With B3LYP-D4/C-PCM with 12 explicit outer waters, we obtain for [WO2(C9H6NO)(OH)2]- (solvent: water) (octahedral, singlet, ligand bound by 1 phenolic O and 1 ring N; ligand, in any protonation state: 8-hydroxyquinolinate) a mean bond length from W to the ligand's phenolic O of 2.120 Å, a mean W–N_ring bond distance of 2.352 Å, a mean W–oxo bond distance of 1.765 Å, a ⟨r(W–OOH)⟩ of 1.954 Å, a count of donated hydrogen bonds to outer-sphere water of 2 and a number of H-bonds accepted by the solute from the outer waters of 7.